Ta at the fcc Cu Σ9 (114)[1-10] symmetric tilt GB, 1 solute atom per 1.08 nm²
functional: r²SCAN
remark: not checked against measurements
free-surface segregation energy, ΔE_seg^FS, relative to substitutional solute in bulk Cu, with the solute where cleavage leaves it (negative = segregation favored): -0.04 eV

Mo at the coincidence-lattice interface between Cu(111) and Si-terminated 3C-SiC(111), areal solute density 1/0.72 nm⁻², commensurate 13:9 surface cells, θ = 13.9°, ε(SiC) = -1.4%, -1.4%
functional: r²SCAN
remark: not checked against measurements; an idealized interface, with no sites tried inside the SiC; the conductor would break within itself first
free-surface segregation energy of a solute from a substitutional site in bulk Cu to the Cu fracture surface (negative if bound): -0.18 eV

W at the coincidence interface of Cu(111) with Ti-terminated TiN(111), one solute atom per 0.66 nm², matched at 4:3 surface cells, rotated by 30°, TiN strained by -2.4% and -2.4%
functional: r²SCAN
remark: not checked against measurements; an idealized interface, with no sites tried inside the TiN; the conductor would break within itself first
free-surface segregation energy of a solute from a substitutional site in bulk Cu to the Cu fracture surface (negative if bound): 0.04 eV

Nb at the coincidence interface of Cu(111) with N-terminated WC-type TaN(0001), one solute atom per 0.66 nm², matched at 4:3 surface cells, rotated by 30°, TaN strained by -0.6% and -0.6%
functional: r²SCAN
remark: not checked against measurements; an idealized interface, with no sites tried inside the TaN; may depend strongly on the coverage; the two sides sheared, so it depends on the coverage; the fracture surfaces are metastable
solute segregation energy to the free TaN fracture surface relative to a substitutional site in bulk Cu (negative if bound): -3.87 eV